Simulation summary

Calculations on the (B(Al)–Ga(Al)) defect complex in wurtzite aluminum nitride (charge +1, spin 1/2, about C1 symmetry, nucleus: Al with 4 N at 1.86 to 1.88 Å, 1.88 Å from the atom with the most spin, the lower in isotropic coupling's size of 2 such) with HSE06 (remark: the isotropic part lacks core polarization) yield a smallest-magnitude principal component of A(²⁷Al) of -25.7 MHz, an intermediate-magnitude principal value of the ²⁷Al hyperfine tensor of -29.0 MHz and a principal ²⁷Al hyperfine coupling of largest magnitude of -29.8 MHz. Calculations on a Ga atom (bonded to 4 O and 1 H; to 5 O without the defect; 1.89 Å from the defect) at an O vacancy holding one H (charge -1; as H on metal; the missing O was bonded to 3 Ga; nearest metals Ga at 1.9 Å, Ga at 2.0 Å, Ga at 2.2 Å, Ga at 3.0 Å and Ga at 3.2 Å) in Ga2O3 in the amorphous phase with r²SCAN (remark: not checked against measurements; a learned potential made the glass; metals trap two of the electrons; without the cell's charged background, about 0.2 eV higher per unit of positive charge; with the core hole its sign may differ) yield a Ga 1s binding energy shift in the initial-state approximation, relative to the Ga mean in the pristine film of 0.09 eV and a Ga 1s binding energy shift in the initial-state approximation, relative to the same atom without the defect of 0.57 eV. With HSE06, we obtain for a Ge dangling bond (backed by two Si and one Ge) near the interface of SiO2 on relaxed Si0.25Ge0.75(001) (0.9 Å into the Si0.25Ge0.75 from interface 1, total charge +1, reaction: Ge-H → bare Ge + H in a nearby bond) (remark: one path at one site in one model; an end point may not be fully relaxed; the products have a lower arrangement; this method missed its lab check) a final-state total energy relative to the neutral passivated site plus a hole at the Si0.25Ge0.75 valence-band edge of 2.22 eV. With B2GP-PLYP-D3(BJ)//ωB97X-D3(BJ), we obtain for the gas-phase dissociative electron attachment e⁻ + FeCpEt(CO)2 → FeEt(CO)2⁻ (rearranged) + Cp (remark: not checked against measurements; the double hybrid and the other functionals disagree) a thermochemical threshold at 0 K of 3.39 eV. With r²SCAN, we obtain for a Ga atom (bonded to 4 O; 2.43 Å from the defect) at interstitial H (charge +1; as a hydroxyl; nearest metals Ga at 2.4 Å, Ga at 2.5 Å, Ga at 2.9 Å, Ga at 3.0 Å and Ga at 3.0 Å) in amorphous Ga-Zn oxide (Ga:Zn = 5:1) (remark: such values missed their lab check; a learned potential made the glass) a ⁷¹Ga C_Q of -12.9 MHz and a η (EFG) of 0.40. With r²SCAN, we obtain for F(O) in cubic yttrium oxide (spin state with total moment 0 μB for defect charge +1 and 1 μB for defect charge 0) (remark: the host also self-traps holes; such energies were too low in their lab check) a vertical emission energy for radiative hole capture at charge state 0 of 2.98 eV. With rev-vdW-DF2, we obtain for the reaction SiIOH* → OH* + SiI* on Si-terminated Mo5Si3(110) (remark: not checked against measurements) a ΔE_r (each adsorbed species calculated separately) of 0.12 eV. With r²SCAN on HSE06 geometries, we obtain for the (Mg(Si)–O(C)) defect complex in 4H-silicon carbide (4H polytype, charge +1, spin 1/2, on the hexagonal site of C and the quasi-cubic site of Si, about C1 symmetry, nucleus: O with 3 Si at 1.91 to 1.92 Å and 1 Mg at 2.09 Å, part of the defect, 3.49 Å from the atom with the most spin) a quadrupolar coupling constant χ of oxygen-17 of 4.70 MHz and a Voronoi spin population of the atom of 0.001 electrons. With optB88-vdW//rev-vdW-DF2, we obtain for Si2H6* → SiH3SiH2* + H* on tetragonal MoSi2(112), Si-terminated, 1.8 C6H6 nm⁻² precoverage (A = 1.65 nm²) (remark: not checked against measurements; an adsorbed state may be short-lived) a ΔE_r (each adsorbed species calculated separately) of -0.72 eV. Calculations on substitutional Bi on the Ru site in amorphous Ru37Ta37N26 (site average) with PBEsol on r²SCAN geometries (remark: not checked against measurements; a learned potential made the glass; only 2 sites gave a value) yield a substitution energy relative to bulk Bi and bulk Ru of 1.62 eV. Calculations on a C atom (in C5H7O2; bonded to H and 2 C) of reacted acetylacetone (enol) (split into C5H7O2 (on Hf) and H (on O)) on hydroxyl-covered m-HfO2(-111) with terminal OH at 2.3/nm², bridging OH at 2.3/nm² and H2O at 2.3/nm² (coverage 0.76 × 10¹⁴ cm⁻²) with r²SCAN ΔSCF on r²SCAN+rVV10 geometries (remark: its lab check passed, but had no case like this; other products may be lower) yield a C 1s binding energy (referenced to the vacuum level of the adsorbate-free surface, calibrated to one measured line) of 289.01 eV. With r²SCAN with HSE06 band edges, we obtain for Cd(Ge) in hexagonal germanium dioxide (remark: a further charge may be stable) a lowest stable charge state q of -2 e. With r²SCAN-D4//ωB97X-D3(BJ), we obtain for an intermediate of the gas-phase ligand exchange Rh(EtCp)(cod) + AlH3 → RhH(cod) + AlH2(EtCp) (singlet, with both the old and the new bonds; cod: 1,5-cyclooctadiene) (remark: not checked against measurements) a ΔH(298 K) relative to separated reactants of -70.2 kJ mol⁻¹. With r²SCAN, we obtain for ruthenium dioxide [P4_2/mnm, No. 136] (rutile-type structure, uniaxial tension along [110], other stresses relaxed) (remark: run without spin, though a magnetic state lies lower at the highest stress; past the first instability in r2SCAN) a volume strain ε_V in tension at ε = 5% of 3.4 %, a volume strain ε_V in tension at ε = 6.2% of 4.2 %, a volume strain ε_V in tension at ε = 7.5% of 5.0 %, a volume strain ε_V in tension at ε = 8.8% of 5.5 % and a volume strain ε_V in tension at ε = 9.4% of 5.5 %. With RPBE on r²SCAN geometries, we obtain for Be migration by the vacancy mechanism in TaC [Fm-3m] (on Ta's site, paired with a vacancy of Ta, rich limits set by the pure elements or spontaneous vacancies, ignoring other compounds) (remark: the same calculation in r2SCAN missed its lab check; the lowest pair isn't fully relaxed; diffusion in real samples may be far faster) a Ta-rich activation energy for diffusion via equilibrium vacancies of 6.53 eV and a C-rich activation energy for diffusion via equilibrium vacancies of 6.12 eV. Calculations on zirconium nitride [Fm-3m, No. 225] (fully relaxed (111)[-1-12] shear deformation) with r²SCAN (remark: past the first instability in r2SCAN) yield a smallest zirconium–nitrogen separation at maximum stress between atoms that were neighbours at zero strain of 2.23 angstrom and a length of the longest original Zr–N bond at the stress maximum of 2.55 angstrom. With HSE06, we obtain for the (Al(Zn)–Li(Zn)) defect complex in IGZO [P2/m, No. 10] (Ga and Zn ordered in rows, charge +1, spin 1/2, about C1 symmetry, nucleus: Zn with 4 O at 1.96 to 2.04 Å, 2.04 Å from the atom with the most spin) (remark: the isotropic part lacks core polarization) an isotropic hyperfine coupling constant of ⁶⁷Zn of -13.4 MHz and a ⁶⁷Zn anisotropic hyperfine constant b (A∥ = a + 2b) of -0.70 MHz. Calculations on perovskite-type LaLuO3 (Pnma phase, (111) film biaxially strained by 0%) with PBEsol (remark: not checked against measurements) yield a softest optical mode frequency at Γ (20 atoms per cell, LO-TO splitting not included) of 76 cm-1 and a frequency of the highest zone-center optical mode (20 atoms per cell, no LO/TO splitting) of 648 cm-1. Calculations on the gas-phase metathesis reaction Zr(N(CH3)2)4 + Si2H6 ⟶ ZrH(N(CH3)2)3 + CH3N(CH3)SiH2SiH3 with transition-state theory with Eckart tunneling on r²SCAN-D4//ωB97X-D3(BJ) (remark: not checked against measurements) yield a log10 k_HPL at 100 °C (k in cm³/molecule/s) of -19.3, a log10 k_HPL at 200 °C (k in cm³/molecule/s) of -18.6, a log10 k_HPL at 300 °C (k in cm³/molecule/s) of -18.0 and a log10 k_HPL at 400 °C (k in cm³/molecule/s) of -17.6. Calculations on the AbBcBbA BcCaCcB → AbBcBbA CaAbAaC interlayer slide in parallel bilayer MoSi2N4 (ε_biaxial = -4%, registry given bottom first, anions in caps) with r²SCAN+rVV10 (remark: this method missed its lab check) yield a shear soliton width (Frenkel-Kontorova model) of 8.30 nm. Calculations on gas-phase silyl group transfer between WO2Cl2 and SiHCl3 producing WO2(SiCl3)Cl and HCl with transition-state theory with Eckart tunneling on ωB97M-V//ωB97X-D3(BJ) (remark: not checked against measurements) yield a log10 k_HPL at 100 °C (k in cm³/molecule/s) of -40.9, a log10 k_HPL at 200 °C (k in cm³/molecule/s) of -35.4, a log10 k_HPL at 300 °C (k in cm³/molecule/s) of -31.7 and a log10 k_HPL at 400 °C (k in cm³/molecule/s) of -29.1. Calculations on the (Mn(Ga)–Zn(Ga)) defect complex in wurtzite gallium nitride [P6_3mc, No. 186] (ground-state configuration in each charge state) with HSE06 (remark: not checked against measurements) yield a (0/-1) charge transition level above the VBM at -1.5% hydrostatic volume change of 1.391 eV, a (0/-1) charge transition level above the VBM at +1.5% hydrostatic volume change of 1.305 eV, a thermodynamic transition level ε(0/-1) relative to the valence band maximum under -2% biaxial strain in the (001) plane of 1.322 eV, a thermodynamic transition level ε(0/-1) relative to the valence band maximum under +2% biaxial strain in the (001) plane of 1.165 eV, a defect level E(0/-1) − E_v in the most stable orientation, uniaxially stressed along [100] to -1% strain of 1.331 eV and a defect level E(0/-1) − E_v in the most stable orientation, uniaxially stressed along [100] to +1% strain of 1.328 eV. With PBEsol, we obtain for Pbca HfO2 with 6.25% La on the cation sublattice, charge-compensating vacancies on 1.56% of O sites and plane-by-plane dopant filling of adjacent cation planes perpendicular to the polar phase's b axis (fully relaxed Hf30La2O63 supercell) (remark: not checked against measurements) a pseudocubic lattice parameter, shortest axis of 5.022 angstrom, an intermediate-length cell edge in the pseudocubic setting of 5.088 angstrom and a longest pseudocubic lattice parameter of 5.247 angstrom. With PBEsol on r²SCAN geometries, we obtain for dissolved Be in tantalum [Im-3m, No. 229] (remark: the same calculation in r2SCAN missed its lab check on differences between solutes) an equilibrium activation energy for diffusion by the vacancy mechanism, relative to its most stable site of 3.71 eV. With LAK on r²SCAN geometries, we obtain for an In atom (bonded to 5 O and 1 H; to 6 O without the defect; 2.33 Å from the defect) at an O vacancy holding one H (charge +1; as H on metal; the missing O was bonded to 4 In; nearest metals In at 2.0 Å, In at 2.3 Å, In at 2.4 Å, In at 2.5 Å and In at 3.3 Å) in amorphous In-Ga oxide (In:Ga = 2:1) (remark: such values missed their lab check, which had only other elements; a learned potential made the glass; includes a lasting rearrangement of the glass) a C_Q(¹¹⁵In) of -281 MHz. Calculations on an O atom (neighbours Zn at 1.94 Å (which has 3 O), In at 2.14 Å (6 O), In at 2.14 Å (6 O); 2.99 Å from the defect) at an O vacancy with one H 2.9 Å away (charge -1; as H on metal; the missing O was bonded to 3 In and 1 Zn; the metals nearest to the vacant site are In at 1.9 Å, In at 2.1 Å, Zn at 2.2 Å, In at 2.2 Å and In at 3.6 Å) in amorphous In-Ga-Zn oxide (In:Ga:Zn = 4:1:1) with r²SCAN (remark: not checked against measurements; a learned potential made the glass; it may ionize in a larger cell; metals trap two of the electrons, and in HSE06 such forms are almost never as stable as charge +1; without the cell's charged background, about 0.2 eV higher per unit of positive charge; with the core hole its sign may differ) yield an O 1s binding energy shift in the initial-state approximation, relative to the O mean in the pristine film of -0.57 eV and an O 1s binding energy shift in the initial-state approximation, relative to the same atom without the defect of -0.99 eV. With r²SCAN+rVV10, we obtain for In/Gd co-substituted AlN in the layered hexagonal phase, kept flat, with cation-site fractions of 12.5% and 12.5%, respectively (σ = 0, single SQS configuration, Al36In6Gd6N48) a mean Bader charge on Al atoms of 2.50 e, a mean Bader charge on Gd atoms of 1.86 e, a mean Bader charge on In atoms of 1.61 e and a mean Bader charge on N atoms of -2.31 e. With PBEsol at r²SCAN's lattice, we obtain for the (N(O)–Y(Hf)) defect complex in HZO [Pc, No. 7] (polar o-phase, alternating Hf/Zr (001) layers, q = +2, 3-coordinate O site, defect point group C1) an interatomic distance d_N–O from the defect N, averaged over 2 adjacent O atoms of 1.456 angstrom. Calculations on the (S(O)–Zr(Si)) defect complex in quartz (silica) [P3_221, No. 154] (spin state with total moment 1 μB for defect charge -1 and 0 μB for defect charge -2) with r²SCAN (remark: it has rearranged away from the named sites) yield a mass-weighted lattice relaxation ΔQ between the -1 and -2 charge states of 9.44 amu^½ Å and a maximum displacement of any atom between the q = -1 and q = -2 geometries of 0.84 angstrom. Calculations on the reaction MoO2(acac)2* → MoO2(CH3C(O)CC(CH3)O)(acac)* + H* on Mo(110) precovered with 14.3 Zn per nm² (1.75 nm² cell, acac: acetylacetonate) with harmonic transition-state theory on optB88-vdW//rev-vdW-DF2 (remark: the same calculation in rev-vdW-DF2 missed its lab check on clean surfaces' barriers; may be too fast, as any rise to the separated fragments isn't counted) yield a log10 of the forward rate constant in s⁻¹ at 200 °C of -8.0, a log10 of the forward rate constant in s⁻¹ at 300 °C of -4.4, a log10 of the forward rate constant in s⁻¹ at 400 °C of -1.8 and a log₁₀ of the surface reaction probability per collision from the gas phase at 300 °C of -6.6. With HSE06, we obtain for Si on Hf's site next to a vacancy of O in HfSiO4 [I41/amd] (charge +1, spin 1/2, about Cs symmetry, nucleus: Si with 3 O at 1.62 to 1.63 Å, with the most spin) (remark: this charge is never the stable one; the isotropic part lacks core polarization) a weakest principal silicon-29 hyperfine coupling of -668 MHz, a ²⁹Si A-tensor principal component of second-largest magnitude of -669 MHz and a ²⁹Si principal hyperfine coupling constant of largest magnitude of -816 MHz. Calculations on an ordered monolayer of the amine C10H6F17N (R-NH2 → RNH2*, R = 1H,1H,2H,2H-perfluorodecyl) on bare Co(0001) (3.17 molecules per nm², 1 per cell) with BEEF-vdW on rev-vdW-DF2 geometries (remark: not checked against measurements) yield a monolayer formation energy per molecule from the uncoated substrate and the vapor (negative values favorable) of -1.31 eV and a work function of the bare surface of 5.14 eV.